Computed values

ordered Hf$_{0.5}$Zr$_{0.5}$O$_{2}$ (Pc), Ti–Sr defect pair (Ti$_\text{Hf}$–Sr$_\text{Hf}$), polar orthorhombic, layer-by-layer Hf/Zr ordering on (001), defect charge -2
functional: r2SCAN
QTAIM charge of a single O atom 3.2 Å away from the defect centre: -1.29 e
QTAIM charge of a single Zr atom 3.4 Å away from the defect centre: 2.64 e
QTAIM charge of a single O atom 3.7 Å away from the defect centre: -1.32 e
QTAIM charge of a single O atom 3.8 Å away from the defect centre: -1.34 e
QTAIM charge of a single O atom 3.9 Å away from the defect centre: -1.32 e
QTAIM charge of a single O atom 4.0 Å away from the defect centre: -1.33 e

2×1-reconstructed (100) face of silicon with one hydrogen atom chemisorbed on every dimer atom, band of the bend of CH bonded to two C (mixed with the C-O stretch of O bonded to C and Ir; the higher in wavenumber of 2 such; 2 modes per cell) at the reacting site after the step Si-H* + Ir(acac)3 → Si-Ir(acac)2* + Hacac, cell area 1.2 nm²
functional: r2SCAN+rVV10
remark: the product may have lower forms
intensity-weighted average harmonic wavenumber: 1215 cm^-1
harmonic frequency with H replaced by D: 955 cm^-1

CuAu-type In$_{0.5}$Ga$_{0.5}$As, Br in an interstitial position (Br$_\text{i}$), ordered alloy, at the energy minimum of the migration path
functional: HSE06
remark: a rival form or path lies close; not checked against measurements
lowest of the three principal elastic dipole components, charge +1, Fermi level pinned to the VBM (positive = lattice dilation): 6.5 eV
intermediate principal value of the elastic dipole tensor (positive = expansive) for charge state +1, Fermi level at the VBM: 7.1 eV
most positive principal value of the elastic dipole tensor for charge state +1, Fermi level pinned at the VBM (positive for an expansive defect): 22.6 eV

bare GaAs(110), Si atom (bonded to 4 O) of intact adsorbed Si(OEt)4, coverage 0.74 per nm²
functional: HSE06 ΔSCF on r2SCAN+rVV10 geometries
remark: not checked against measurements
core-level Si 2p3/2 binding-energy shift (relative to Si bonded to 4 O in gaseous Si(OEt)4): 0.81 eV

H-covered Ge(100)-p(2×1) with all dimers doubly occupied (one H per dimer Ge), Xe atom (no bond to the surface) of reacted XeF2 (split into Xe (with no bond to the surface) and 2 × F (on Ge)), adsorption density 0.78 nm⁻²
functional: PBEsol ΔSCF on r2SCAN+rVV10 geometries
remark: not checked against measurements; other products may be lower
Xe 3d5/2 CLS relative to Xe coordinated to 2 F in an isolated XeF$_{2}$ molecule: -4.48 eV

bare Ti(0001), ordered monolayer of the carboxylic acid C5H10O2 (R-COOH → RCOO* + ½ H2, R = butyl), 4.49 molecules per nm², 1 per cell
functional: r2SCAN+rVV10 on rev-vdW-DF2 geometries
remark: this kind of calculation missed its lab check; r2SCAN+rVV10's magnetism here may be an artefact; such changes were mostly too negative; a carboxylate has bent over, and binds through its carbon too; without spin, though the layer may be magnetic
change in work function after coating (Δφ): -1.70 eV

β-Ga$_{2}$O$_{3}$ (C2/m), Mg–C defect pair (Mg$_\text{Ga}$–C$_\text{O}$), charge +2, spin 1/2, on the O site with 3 Ga at a mean 1.91 Å and the Ga site with 6 O at a mean 2.00 Å, about C1 symmetry, nucleus: Ga with 4 O at 1.79 to 1.94 Å, 2.67 Å from the atom with the most spin
functional: HSE06
remark: the isotropic part lacks core polarization
⁶⁹Ga A-tensor eigenvalue of least magnitude: 72.5 MHz
intermediate-magnitude principal value of the ⁶⁹Ga hyperfine tensor: 72.9 MHz
gallium-69 hyperfine parameter along the principal axis of strongest coupling: 86.7 MHz

amorphous gallium zinc oxide with an atomic Ga:Zn ratio of 1:5, O atom (bonded to 4 Zn; 3.85 Å from the defect) at an O vacancy (charge +2; the missing O was bonded to 1 Ga and 2 Zn; nearest metals Zn at 2.0 Å, Zn at 2.7 Å, Ga at 2.7 Å, Zn at 2.8 Å and Zn at 3.0 Å)
functional: LAK on r2SCAN geometries
remark: such values missed their lab check; a learned potential made the glass; includes a lasting rearrangement of the glass
oxygen-17 quadrupolar coupling C_Q: 2.41 MHz

low-cristobalite SiO$_{2}$(101) carrying 4.9 single silanol (≡Si–OH) sites per nm², etch step (*O)3SiF + H2O(g) → (*O)2SiF(OH) + *OH (H2O breaking the Si-O back bond; biaxially strained by +2%), 1.70 nm² surface cell
functional: HSE06-D3(BJ)//r2SCAN+rVV10 with a CCSD(T) cluster correction
remark: r2SCAN+rVV10 missed its lab check on barriers; a higher saddle may lie on the way
ΔE‡ relative to the adsorbed reactants: 1.89 eV
relative TS energy (separated reactants = 0): 1.22 eV
reverse barrier height: 0.82 eV

surface-hydroxylated m-ZrO$_{2}$($\bar{1}$11) (4.5 OH_br/nm²), surface Zr atom (bonded to 6 O and H, and to C of the adsorbate; 1.3 Å below the adsorbate-free surface's top heavy atom) beside intact adsorbed ZnEt2, adsorption density 0.75 nm⁻²
functional: r2SCAN on r2SCAN+rVV10 geometries
remark: a bond of the surface opens
initial-state Bader charge of Zr (no core hole): 2.63 e
final-state partial charge on Zr from Bader analysis, including the charge of the core hole: 2.61 e

monolayer Ge$_{2}$STe in the SnS structure, Ge and S on top, Ge and Te at the bottom, uniform polarization switching, lattice not relaxed along the path
functional: LDA
remark: not checked against measurements; the gap closes away from the polar form, so it's sensitive to the k-mesh
energy barrier ΔE for ferroelectric switching: 92.11 meV per 4-atom cell

gaseous HgI2 in the saturated vapor over solid HgI2, layered P42/nmc structure, 8 f.u. per primitive cell
functional: rev-vdW-DF2
remark: this method missed its lab check on differences between like compounds; melting and decomposition are ignored; this functional's sublimation energies depend on the pseudopotentials
mol. frac. at temp. where VP is 1 Torr: 1